1. [TiO(H2O)5]²⁺(aq), octahedral, singlet: ωB97M-V/SMD//B3LYP-D4 with no outer waters Wiberg bond order from Ti to oxo 2.12, lowest Wiberg bond order from Ti to water 0.18, highest Wiberg bond order from Ti to water 0.40